Computed values

Crystal  System  Theory  Remark  Lower principal strain of the electrode to fit the film (positive if tensile) [%]  Higher principal strain of the electrode to fit the film (positive if tensile) [%]
wurtzite Al0.86Sc0.14N(0001) capacitor with W-terminated WN(0001) electrodes under short-circuit boundary conditions  t = 8 cation layers, ordered zigzag chains of minority cations, WN (NiAs type) strained to film, monodomain, abrupt interfaces  r2SCAN+rVV10  not checked against measurements  -1.3  -1.0
VN/GaN/VN stack in short circuit ((0001)-oriented wurtzite film, V-terminated (111) electrodes)  8-cation-layer monodomain film, rock-salt VN electrodes strained to match it  r2SCAN+rVV10  not checked against measurements  -3.2  -3.2
IrAl(110)/wz-ZnO(0001)/IrAl(110) stack in short circuit  8 cation layers thick, CsCl-type IrAl strained to match the film, abrupt interfaces, single domain  r2SCAN+rVV10  not checked against measurements  -6.5  -4.6
shorted MIM structure with cobalt-terminated CoAl(001) plates and a (001)-oriented P4mm PbZr0.5Ti0.5O3 insulator  17 cation planes thick, ending in (Zr,Ti)O2, ordered alloy, CsCl-type CoAl strained to fit the film, abrupt single-domain model  r2SCAN+rVV10  not checked against measurements  0.1  0.1
CoAl(110)/wz-Ga0.67Sc0.33N(0001)/CoAl(110) stack in short circuit  t = 8 cation layers, ordered zigzag chains of minority cations, CoAl (CsCl type) strained to film, monodomain, abrupt interfaces  r2SCAN+rVV10  not checked against measurements  -6.6  1.6
polar Pca2_1 ZrO2(001) slab between the (110) faces of two tungsten electrodes shorted together  monodomain film of 10 cation layers, body-centered cubic tungsten strained to match it, abrupt interfaces, cubic fluorite as the nonpolar reference  r2SCAN+rVV10  not checked against measurements  0.8  2.6